According to r2SCAN + Boltzmann transport with a constant mean free path, CaMgPd [Pnma] (r2SCAN-optimized geometry with lattice parameters b < a < c) (remark: not checked against measurements) has a transverse orbital magnetoresistance ratio averaged over three axes for field times mean free path of 100 T nm of 3.3 %, a transverse orbital magnetoresistance ratio averaged over three axes for field times mean free path of 1000 T nm of 60 %, a longitudinal orbital MR (three-axis average, field × mean free path = 100 T nm) of 1.7 % and a longitudinal orbital MR (three-axis average, field × mean free path = 1000 T nm) of 24 %.

At the LAK + Boltzmann transport with a constant mean free path level, CaAgBi [P6_3/mmc] (relaxed using the r2SCAN functional) (remark: not checked against measurements; without dispersion, so weakly bound layers or chains may lie too far apart; its Fermi surface is small, so slight doping could change this greatly) shows a transverse orbital magnetoresistance ratio averaged over three axes for field times mean free path of 100 T nm of 5.9 %, a transverse orbital magnetoresistance ratio averaged over three axes for field times mean free path of 1000 T nm of 280 %, a longitudinal orbital MR (three-axis average, field × mean free path = 100 T nm) of 0.92 % and a longitudinal orbital MR (three-axis average, field × mean free path = 1000 T nm) of 12 %.

At the HSE06 + Boltzmann transport with a constant mean free path level, ScPtZn [Cmcm] (r2SCAN structure, axes a < c < b) (remark: not checked against measurements) shows a transverse orbital magnetoresistance ratio averaged over three axes for field times mean free path of 100 T nm of 1.2 %, a transverse orbital magnetoresistance ratio averaged over three axes for field times mean free path of 1000 T nm of 33 %, a longitudinal orbital MR (three-axis average, field × mean free path = 100 T nm) of 0.69 % and a longitudinal orbital MR (three-axis average, field × mean free path = 1000 T nm) of 18 %.

According to PBEsol + Boltzmann transport with a constant mean free path, CaPdPb [P-62m] (relaxed using the r2SCAN functional) (remark: not checked against measurements) has a transverse orbital magnetoresistance ratio averaged over three axes for field times mean free path of 100 T nm of 2.2 %, a transverse orbital magnetoresistance ratio averaged over three axes for field times mean free path of 1000 T nm of 39 %, a longitudinal orbital MR (three-axis average, field × mean free path = 100 T nm) of 0.97 % and a longitudinal orbital MR (three-axis average, field × mean free path = 1000 T nm) of 12 %.

At the r2SCAN + Boltzmann transport with a constant mean free path level, TlMo6Se8 [R-3] (r2SCAN structure) (remark: not checked against measurements) shows a transverse orbital magnetoresistance ratio averaged over three axes for field times mean free path of 100 T nm of 1.7 %, a transverse orbital magnetoresistance ratio averaged over three axes for field times mean free path of 1000 T nm of 46 %, a longitudinal orbital MR (three-axis average, field × mean free path = 100 T nm) of 0.76 % and a longitudinal orbital MR (three-axis average, field × mean free path = 1000 T nm) of 18 %.

According to HSE06 + Boltzmann transport with a constant mean free path, Zr5GaSn3 [P6_3/mcm] (relaxed using the r2SCAN functional) (remark: not checked against measurements) has a transverse orbital magnetoresistance ratio averaged over three axes for field times mean free path of 100 T nm of 4.1 %, a transverse orbital magnetoresistance ratio averaged over three axes for field times mean free path of 1000 T nm of 80 %, a longitudinal orbital MR (three-axis average, field × mean free path = 100 T nm) of 1.7 % and a longitudinal orbital MR (three-axis average, field × mean free path = 1000 T nm) of 23 %.

At the r2SCAN + Boltzmann transport with a constant mean free path level, Zr2Ni2Sn [P4/mbm] (r2SCAN structure) (remark: not checked against measurements) shows a transverse orbital magnetoresistance ratio averaged over three axes for field times mean free path of 100 T nm of 1.0 %, a transverse orbital magnetoresistance ratio averaged over three axes for field times mean free path of 1000 T nm of 41 %, a longitudinal orbital MR (three-axis average, field × mean free path = 100 T nm) of 0.69 % and a longitudinal orbital MR (three-axis average, field × mean free path = 1000 T nm) of 21 %.

At the PBEsol + Boltzmann transport with a constant mean free path level, YZn12 [I4/mmm] (relaxed using the r2SCAN functional) (remark: not checked against measurements) shows a transverse orbital magnetoresistance ratio averaged over three axes for field times mean free path of 100 T nm of 2.9 %, a transverse orbital magnetoresistance ratio averaged over three axes for field times mean free path of 1000 T nm of 72 %, a longitudinal orbital MR (three-axis average, field × mean free path = 100 T nm) of 1.8 % and a longitudinal orbital MR (three-axis average, field × mean free path = 1000 T nm) of 30 %.

At the HSE06 + Boltzmann transport with a constant mean free path level, CaRh3B2 [P6/mmm] (relaxed using the r2SCAN functional) (remark: not checked against measurements) shows a transverse orbital magnetoresistance ratio averaged over three axes for field times mean free path of 100 T nm of 1.7 %, a transverse orbital magnetoresistance ratio averaged over three axes for field times mean free path of 1000 T nm of 44 %, a longitudinal orbital MR (three-axis average, field × mean free path = 100 T nm) of 0.33 % and a longitudinal orbital MR (three-axis average, field × mean free path = 1000 T nm) of 8.5 %.

At the r2SCAN + spin-orbit coupling + Boltzmann transport with a constant mean free path level, BiPd2O4 [P-1] (relaxed using the r2SCAN functional, a the shortest axis and c the longest) (remark: not checked against measurements; it has a gap, or nearly one, in some functional, so may be no metal) shows a transverse orbital magnetoresistance ratio averaged over three axes for field times mean free path of 100 T nm of 1.5 %, a transverse orbital magnetoresistance ratio averaged over three axes for field times mean free path of 1000 T nm of 51 %, a longitudinal orbital MR (three-axis average, field × mean free path = 100 T nm) of 0.76 % and a longitudinal orbital MR (three-axis average, field × mean free path = 1000 T nm) of 22 %.

At the r2SCAN + spin-orbit coupling + Boltzmann transport with a constant mean free path level, antiperovskite Y3SnC (relaxed using the r2SCAN functional) (remark: not checked against measurements) shows a transverse orbital magnetoresistance ratio averaged over three axes for field times mean free path of 100 T nm of 0.42 %, a transverse orbital magnetoresistance ratio averaged over three axes for field times mean free path of 1000 T nm of 14 %, a longitudinal orbital MR (three-axis average, field × mean free path = 100 T nm) of 0.062 % and a longitudinal orbital MR (three-axis average, field × mean free path = 1000 T nm) of 1.8 %.

At the r2SCAN + Boltzmann transport with a constant mean free path level, Heusler YPd2Sn (relaxed using the r2SCAN functional) (remark: not checked against measurements; the lattice has imaginary phonons at 295 K in one or more functionals) shows a transverse orbital magnetoresistance ratio averaged over three axes for field times mean free path of 100 T nm of 1.4 %, a transverse orbital magnetoresistance ratio averaged over three axes for field times mean free path of 1000 T nm of 39 %, a longitudinal orbital MR (three-axis average, field × mean free path = 100 T nm) of 1.1 % and a longitudinal orbital MR (three-axis average, field × mean free path = 1000 T nm) of 26 %.